First-principles data

According to DFT (LDA), tetragonal Sc3CoPt2 in P4/mmm, tetragonal ((001) biaxial strain, ε = -0.75%) (remark: doubtful) has a net magnetic moment μ of 0.02 μB per atom.
At the DFT (PBEsol) level, orthorhombic MnFeSn in Pnma, orthorhombic shows a net magnetic moment μ of 1.64 μB per atom.
At the DFT (PBEsol) level, orthorhombic Mo5Fe3 in Cmmm, orthorhombic shows a net magnetic moment μ of 0.72 μB per atom.
According to hybrid DFT (HSE06), ZrMn6GaPb5 in P-6m2 (remark: not the ground state) has a net magnetic moment μ of 1.83 μB per atom.